Simulation summary

| Crystal | System | Functional | Remark | Mn 2p3/2 CEBE (vs. vacuum, calibrated to one measured line) [eV] |
|---|---|---|---|---|
| gaseous tricarbonyl(methylcyclopentadienyl)manganese (Mn(MeCp)(CO)3) | Mn atom (bonded to 8 C), single molecule in vacuum | PBEsol ΔSCF on r²SCAN+rVV10 geometries | its lab check passed, but lacked some of these elements; its calibration, in a metal, may not carry over; less sure for a transition metal in a compound | 646.18 |